## SiCl2F3I (Cmce), at 2 GPa
r²SCAN+D3(BJ) results
volume per atom: 20.0 Å³ per atom

## LaAu$_{2}$Li$_{2}$ (No. 139), (001) plane strained biaxially by +1.6%
PBEsol results
density of electronic states g(E) within roughly 0.2 eV on either side of the Fermi level: 0.480 states/eV per atom
E(ε) − E(0): 2.859 meV atom⁻¹
avg. in-plane stress (+ = tension): 1.405 GPa

## TaW$_{2}$ (No. 194)
vdW-DF-C09 results
density of electronic states g(E) within roughly 0.4 eV on either side of the Fermi level: 0.827 states/eV per atom

## RbZnInCl$_{6}$ (No. 149)
SevenNet-0 (machine-learned potential) results
remark: without LO-TO splitting
maximum zone-center phonon frequency (no LO-TO splitting): 242 cm^-1